DFT results

Crystal & Symmetry & Functional & Result \\
\hline
Li2OsSi & F-43m, no. 216 & DFT-r2SCAN & r2SCAN electron-phonon resistivity at 300 K in the lowest-resistivity direction 10.34 micro-ohm cm \\
BiHf & P4/nmm, no. 129 & DFT-r2SCAN & r2SCAN electron-phonon resistivity at 300 K in the lowest-resistivity direction 22.68 micro-ohm cm; resistivity ratio of the least conductive to the most conductive direction at the r2SCAN level 3.28; phonon-limited resistivity at 77 K from the Ziman formula (r2SCAN) 6.38 micro-ohm cm; temperature coefficient of the phonon-limited resistivity at 300 K in r2SCAN 0.34 % per K; τ_Drude (300 K, r2SCAN) 9.1 fs; plasma energy ħω_p (r2SCAN) 4.27 eV \\
AlLiPd2 & Fm-3m, no. 225 & DFT-r2SCAN & r2SCAN electron-phonon resistivity at 300 K in the lowest-resistivity direction 5.96 micro-ohm cm; resistivity ratio of the least conductive to the most conductive direction at the r2SCAN level 1; phonon contribution to the electrical resistivity at 77 K (Ziman formula) 1.00 micro-ohm cm; temperature coefficient of the phonon-limited resistivity at 300 K in r2SCAN 0.37 % per K; τ_Drude (300 K, r2SCAN) 15.2 fs; plasma energy ħω_p (r2SCAN) 7.36 eV \\
CaIr2Si2 & I4/mmm & DFT-r2SCAN & r2SCAN electron-phonon resistivity at 300 K in the lowest-resistivity direction 8.82 micro-ohm cm; resistivity ratio of the least conductive to the most conductive direction at the r2SCAN level 1.5; phonon-limited resistivity at 77 K from the Ziman formula (r2SCAN) 1.38 micro-ohm cm; temperature coefficient of the phonon-limited resistivity at 300 K in r2SCAN 0.396 % per K; τ_Drude (300 K, r2SCAN) 20.7 fs; plasma energy ħω_p (r2SCAN) 4.56 eV \\
ThSn & Fm-3m & DFT-r2SCAN & r2SCAN electron-phonon resistivity at 300 K in the lowest-resistivity direction 35.67 micro-ohm cm; resistivity ratio of the least conductive to the most conductive direction at the r2SCAN level 1; phonon-limited resistivity at 77 K from the Ziman formula (r2SCAN) 6.75 micro-ohm cm; temperature coefficient of the phonon-limited resistivity at 300 K in r2SCAN 0.349 % per K; τ_Drude (300 K, r2SCAN) 45.9 fs; plasma energy ħω_p (r2SCAN) 1.73 eV \\
Sc2CO & P4/mmm & DFT-r2SCAN & r2SCAN electron-phonon resistivity at 300 K in the lowest-resistivity direction 19.13 micro-ohm cm; resistivity ratio of the least conductive to the most conductive direction at the r2SCAN level 1.03; phonon-limited resistivity at 77 K from the Ziman formula (r2SCAN) 0.60 micro-ohm cm; temperature coefficient of the phonon-limited resistivity at 300 K in r2SCAN 0.52 % per K; Drude scattering time τ at 300 K 36.2 fs; plasma energy ħω_p (r2SCAN) 2.65 eV \\
BeMgPd2 & P4/mmm, no. 123 & DFT-r2SCAN & r2SCAN electron-phonon resistivity at 300 K in the lowest-resistivity direction 4.19 micro-ohm cm; resistivity ratio of the least conductive to the most conductive direction at the r2SCAN level 1.45; phonon-limited resistivity at 77 K from the Ziman formula (r2SCAN) 0.76 micro-ohm cm; phonon-limited TCR at 300 K 0.39 % per K; τ_Drude (300 K, r2SCAN) 18.4 fs; plasma energy ħω_p (r2SCAN) 7.09 eV \\
Cu2PTi & Cmcm, no. 63 & DFT-r2SCAN & r2SCAN electron-phonon resistivity at 300 K in the lowest-resistivity direction 26.67 micro-ohm cm; resistivity ratio of the least conductive to the most conductive direction at the r2SCAN level 1.38; phonon-limited resistivity at 77 K from the Ziman formula (r2SCAN) 3.47 micro-ohm cm; temperature coefficient of the phonon-limited resistivity at 300 K in r2SCAN 0.388 % per K; τ_Drude (300 K, r2SCAN) 11.4 fs; plasma energy ħω_p (r2SCAN) 3.74 eV \\
Ag2AsBaSn & I4mm, no. 107 & DFT-r2SCAN & r2SCAN electron-phonon resistivity at 300 K in the lowest-resistivity direction 33.19 micro-ohm cm; resistivity ratio of the least conductive to the most conductive direction at the r2SCAN level 1.35; phonon-limited resistivity at 77 K from the Ziman formula (r2SCAN) 8.29 micro-ohm cm; temperature coefficient of the phonon-limited resistivity at 300 K in r2SCAN 0.34 % per K; τ_Drude (300 K, r2SCAN) 8.6 fs; plasma energy ħω_p (r2SCAN) 3.96 eV \\
AlB2-type TaB2 & P6/mmm & DFT-r2SCAN & r2SCAN electron-phonon resistivity at 300 K in the lowest-resistivity direction 11.80 micro-ohm cm; resistivity ratio of the least conductive to the most conductive direction at the r2SCAN level 1; phonon-limited resistivity at 77 K from the Ziman formula (r2SCAN) 1.82 micro-ohm cm; phonon-limited TCR at 300 K 0.41 % per K; τ_Drude (300 K, r2SCAN) 4.7 fs; plasma energy ħω_p (r2SCAN) 9.34 eV \\
ordered TiSb0.5P0.5 & P6_3/mmc, no. 194 & DFT-r2SCAN & r2SCAN electron-phonon resistivity at 300 K in the lowest-resistivity direction 27.10 micro-ohm cm; resistivity ratio of the least conductive to the most conductive direction at the r2SCAN level 1.26; phonon-limited resistivity at 77 K from the Ziman formula (r2SCAN) 2.88 micro-ohm cm; temperature coefficient of the phonon-limited resistivity at 300 K in r2SCAN 0.40 % per K; Drude scattering time τ at 300 K 30.5 fs; plasma energy ħω_p (r2SCAN) 2.26 eV \\
AlCLu & Cmcm, no. 63 & DFT-r2SCAN & r2SCAN electron-phonon resistivity at 300 K in the lowest-resistivity direction 12.38 micro-ohm cm; resistivity ratio of the least conductive to the most conductive direction at the r2SCAN level 2.24; phonon-limited resistivity at 77 K from the Ziman formula (r2SCAN) 1.72 micro-ohm cm; temperature coefficient of the phonon-limited resistivity at 300 K in r2SCAN 0.462 % per K; τ_Drude (300 K, r2SCAN) 31.1 fs; plasma energy ħω_p (r2SCAN) 2.90 eV \\
BNNb3 & Cmcm, no. 63 & DFT-r2SCAN & r2SCAN electron-phonon resistivity at 300 K in the lowest-resistivity direction 20.42 micro-ohm cm; resistivity ratio of the least conductive to the most conductive direction at the r2SCAN level 2.17; phonon-limited resistivity at 77 K from the Ziman formula (r2SCAN) 2.68 micro-ohm cm; temperature coefficient of the phonon-limited resistivity at 300 K in r2SCAN 0.424 % per K; τ_Drude (300 K, r2SCAN) 9.5 fs; plasma energy ħω_p (r2SCAN) 4.10 eV \\
BaSrPd4 & F-43m & DFT-r2SCAN & r2SCAN electron-phonon resistivity at 300 K in the lowest-resistivity direction 26.91 micro-ohm cm; resistivity ratio of the least conductive to the most conductive direction at the r2SCAN level 1; phonon-limited resistivity at 77 K from the Ziman formula (r2SCAN) 5.59 micro-ohm cm; temperature coefficient of the phonon-limited resistivity at 300 K in r2SCAN 0.344 % per K; τ_Drude (300 K, r2SCAN) 31.5 fs; plasma energy ħω_p (r2SCAN) 2.40 eV \\
NW & Pm-3m, no. 221 & DFT-r2SCAN & r2SCAN electron-phonon resistivity at 300 K in the lowest-resistivity direction 19.20 micro-ohm cm; resistivity ratio of the least conductive to the most conductive direction at the r2SCAN level 1; phonon-limited resistivity at 77 K from the Ziman formula (r2SCAN) 2.74 micro-ohm cm; temperature coefficient of the phonon-limited resistivity at 300 K in r2SCAN 0.39 % per K; τ_Drude (300 K, r2SCAN) 8.4 fs; plasma energy ħω_p (r2SCAN) 5.52 eV \\
GaSe3Th3 & Pm-3m, no. 221 & DFT-r2SCAN & r2SCAN electron-phonon resistivity at 300 K in the lowest-resistivity direction 30.80 micro-ohm cm; resistivity ratio of the least conductive to the most conductive direction at the r2SCAN level 1; phonon-limited resistivity at 77 K from the Ziman formula (r2SCAN) 5.43 micro-ohm cm; temperature coefficient of the phonon-limited resistivity at 300 K in r2SCAN 0.35 % per K; τ_Drude (300 K, r2SCAN) 25.4 fs; plasma energy ħω_p (r2SCAN) 2.50 eV \\